Simulation summary

With r2SCAN meta-GGA, we obtain for Pd2Bi (No. 139) a Bi quadrupolar coupling constant CQ (absolute value) of 287 MHz and a highest nuclear quadrupole resonance frequency of bismuth of 47.9 MHz.
Calculations on CuTe2Cl (P21/c) with r2SCAN+rVV10 yield a Cl quadrupolar coupling constant CQ (absolute value) of 12.0 MHz and a highest nuclear quadrupole resonance frequency of chlorine of 6.84 MHz.